DFT results

When the reaction Ir(C2H4)2(Cp)* → Ir(cyclo[CCHCHCHCH])(C2H4)2* + H* on Ir(211) precovered with 7.7 O per nm² (periodic surface cell of 1.82 square nanometres) is calculated with r²SCAN+rVV10//rev-vdW-DF2 (remark: the same calculation in rev-vdW-DF2 missed its lab check on clean surfaces' barriers; it binds differently on the clean surface), the energy of the transition state less that on the clean surface, both relative to the gas is 2.95 eV.

We ran optB88-vdW//rev-vdW-DF2 on cleavage of SiH$_2$I$_2$* into SiH$_2$I* + I* on a tetragonal MoSi$_2$(112) slab terminated by Si and pre-covered by 9.7 CO per nm² (periodic surface cell of 1.24 square nanometres) (remark: the same calculation in rev-vdW-DF2 missed its lab check on clean surfaces' barriers; the layer has a lower arrangement that the search missed; the barrier may be too high, as the path starts above the reactants' lowest state; the surface itself rearranges; counts from the reactant's rearranged layer; the top may be too high, as its layer is in a higher form than the reactant's; may include a further rebuilding of the surface; it binds differently on the clean surface) and found that its energy of the transition state less that on the clean surface, both relative to the gas is 1.70 eV.

We ran r²SCAN+rVV10//rev-vdW-DF2 on Si$_3$H$_8$* → SiH$_3$SiH$_2$SiH$_2$* + H*, Co/Si-terminated CoSi(100), 2.6 acac nm⁻² precoverage (1.56 nm² cell, acac: acetylacetonate) (remark: the same calculation in rev-vdW-DF2 missed its lab check on clean surfaces' barriers; the slab's lower magnetic state isn't used; the clean surface's cell may differ in width; the clean surface's value is doubtful) and found that its energy of the transition state less that on the clean surface, both relative to the gas is 2.52 eV.

We ran optB88-vdW//rev-vdW-DF2 on the reaction (CH3)2NNH2* → N(CH3)2* + NH2* on Ru(0001) precovered with 1.3 cod per nm² (1.59 nm² cell, cod: 1,5-cyclooctadiene) (remark: the same calculation in rev-vdW-DF2 missed its lab check on clean surfaces' barriers; the clean surface's cell may differ in width) and found that its energy of the transition state less that on the clean surface, both relative to the gas is 0.28 eV.

We ran RPBE//rev-vdW-DF2 on SiH$_3$CH$_3$* → CH$_3$* + SiH$_3$* on iPr-amd-precovered (1.3 nm⁻²) Ni/Si-terminated NiSi(111) (1.54 nm² cell, iPr-amd: N,N'-diisopropylacetamidinate) (remark: the clean surface was searched harder than the layer; only an estimate, as no saddle converged; the clean surface's cell may differ in width; it binds differently on the clean surface) and found that its energy of the transition state less that on the clean surface, both relative to the gas is 0.26 eV.

When the decomposition of AlCl₃* to AlCl₂* + Cl* on the Al/Rh termination of RhAl(110) in the presence of preadsorbed aluminum (15.8 atoms/nm²) (supercell area of 1.01 nm²) is calculated with rev-vdW-DF2 (remark: this method missed its lab check on clean surfaces' barriers; the surface itself rearranges; the clean surface's value is doubtful), the energy of the transition state less that on the clean surface, both relative to the gas is 0.13 eV.

We ran optB88-vdW//rev-vdW-DF2 on the reaction CH3OH* → CH3* + OH* on Mo(110) precovered with 8.9 Cl per nm² (1.12 nm² cell) (remark: the same calculation in rev-vdW-DF2 missed its lab check on clean surfaces' barriers; the layer rearranges into a higher form than its reference, and a lower one may exist; it binds differently on the clean surface) and found that its energy of the transition state less that on the clean surface, both relative to the gas is 1.19 eV.

We ran r²SCAN+rVV10//rev-vdW-DF2 on the reaction BH3* → BH2* + H* on Rh(211) precovered with 1.7 acac per nm² (1.78 nm² cell, acac: acetylacetonate) (remark: the same calculation in rev-vdW-DF2 missed its lab check on clean surfaces' barriers; the slab's lower magnetic state isn't used; the clean surface's cell may differ in width) and found that its energy of the transition state less that on the clean surface, both relative to the gas is -0.14 eV.

When the reaction Co(CH2CHCH2)(CO)3* → Co(CH2CHCH2)(CO)2* + CO* on Si-terminated CoSi2(111) precovered with 5.4 CH3 per nm² (1.49 nm² cell) is calculated with rev-vdW-DF2 (remark: this method missed its lab check on clean surfaces' barriers; the surface itself rearranges; only an estimate, as no saddle converged; it binds differently on the clean surface), the energy of the transition state less that on the clean surface, both relative to the gas is -0.35 eV.

When the Si$_2$H$_6$* + Br* → SiH$_3$SiH$_2$* + HBr* step on Si-terminated NbSi$_2$(10$\bar{1}$2) bearing a Br precoverage of 6.5 atoms per nm² (periodic surface cell of 1.53 square nanometres) is calculated with RPBE//rev-vdW-DF2 (remark: the barrier may be too high, as the path starts above the reactants' lowest state; the surface itself rearranges; the layer rearranges into a higher form than its reference, and a lower one may exist; it binds differently on the clean surface; the clean surface's value is doubtful), the energy of the transition state less that on the clean surface, both relative to the gas is 2.63 eV.

When the reaction Ti(N(CH3)2)2Cl2* → Ti(N(CH3)2)Cl2* + N(CH3)2* on Al-terminated γ-TiAl(110) precovered with 3.7 CH3CH(CH2)CH3 per nm² (periodic surface cell of 1.37 square nanometres) is calculated with optB88-vdW//rev-vdW-DF2 (remark: the same calculation in rev-vdW-DF2 missed its lab check on clean surfaces' barriers; the surface itself rearranges; the layer rearranges into a higher form than its reference, and a lower one may exist; may include a further rebuilding of the surface; it binds differently on the clean surface), the energy of the transition state less that on the clean surface, both relative to the gas is 3.01 eV.